Computed values

tetragonal BiZr₂O₂ (I4/mmm) by DFT (r2SCAN) => DOS at the Fermi level (SOC included) 0.30 per eV per atom